clean Ru(0001), reaction [C4H10O3P]H* + Hf(NMe2)4 → [C4H10O3P]Hf(NMe2)3* + HNMe2 (Hf(NMe2)4 = tetrakis(dimethylamido)hafnium) at a full inhibitor layer of butylphosphonic acid (bound by BuPO3H2 → PC4H10O3* + ½ H2; 5.7 per nm²), less one molecule per cell,, lateral cell area: 1.57 nm² by r²SCAN+rVV10 (remark: not checked against measurements; a chelated product may be lower; a product has no bond to the surface, and might desorb; the reference layer relaxed to a lower form) -> E(adsorbed products) − E(separated reactants) -0.80 eV
the reaction SiIN(CH3)2* → SiN(CH3)2* + I* on Si-terminated NbSi2(10-12) by r²SCAN+rVV10//rev-vdW-DF2 (remark: not checked against measurements) -> reaction energy with each species adsorbed separately -0.51 eV